I4O20Rb2U3 (space group P-1) / r²SCAN / electronic permittivity 3.65 / lowest optical vibration at Γ 42 cm⁻¹ / highest vibration at Γ, with the longitudinal shift 934 cm⁻¹ / lowest polar vibration 42 cm⁻¹ / static birefringence 2.26
Cl2Pd2Te (space group C2/c) / r²SCAN / electronic permittivity 10.68
cobalt phosphide CoP2 (space group P2_1/c) / GGA-PBEsol / electronic permittivity 23.38 / lowest optical vibration at Γ 162 cm⁻¹ / highest vibration at Γ, with the longitudinal shift 497 cm⁻¹ / mean Born charge of Co -5.54 e / largest principal refractive index 4.91
N2TeTh2 (space group I4/mmm) / r²SCAN / electronic permittivity 8.56
F4I2KO4Rb (space group P2_1) / r²SCAN / electronic permittivity 2.71
C4N4NiZn (space group P4_2/mcm) / r²SCAN / electronic permittivity 2.68 / lowest optical vibration at Γ 53 cm⁻¹ / highest vibration at Γ, with the longitudinal shift 2273 cm⁻¹
BrClSr (space group P4/nmm) / GGA-PBEsol / electronic permittivity 3.58 / lowest optical vibration at Γ 43 cm⁻¹ / highest vibration at Γ, with the longitudinal shift 243 cm⁻¹ / mean frequency of the polar vibrations 48 cm⁻¹
B3F12K2Na (space group P2_13) / r²SCAN / electronic permittivity 1.68
potassium lithium beryllium fluoride KLiBe2F6 (space group I4_1/a) / r²SCAN / electronic permittivity 1.78
I2La2O4Si (space group P2_1/c) / r²SCAN / electronic permittivity 3.86
defect chalcopyrite Ga2Te4Zn (space group I-4) / r²SCAN / electronic permittivity 9.09
O4SiTi (space group I-4) / r²SCAN / electronic permittivity 2.49 / lowest optical vibration at Γ 53 cm⁻¹ / highest vibration at Γ, with the longitudinal shift 1131 cm⁻¹
BaGa2SnSe6 (space group P1) / r²SCAN / electronic permittivity 6.42 / lowest optical vibration at Γ 39 cm⁻¹ / highest vibration at Γ, with the longitudinal shift 277 cm⁻¹
barium vanadium oxide BaV2O6 (space group C2/m) / r²SCAN / electronic permittivity 4.92
cesium lutetium fluoride CsLuF4 (space group Cmcm) / r²SCAN / electronic permittivity 2.09 / lowest optical vibration at Γ -32 cm⁻¹ / highest vibration at Γ, with the longitudinal shift 497 cm⁻¹
LiBiSn2Te4 (space group C2/m) / r²SCAN / electronic permittivity 33.00